Calculated properties

The (010) surface of TaWMo (Fmm2) (4.6 Å film) was studied in LDA (remark: doubtful: it includes the strain energy of another functional's geometry), where its surface energy σ equals 3.31 J m⁻².
The neutral Sb vacancy (site 1 of 4) in Sb4STe5 (#1) (30-atom cell) was studied in PBE+D3(BJ), where its largest atomic shift in the host crystal equals 0.232 angstrom.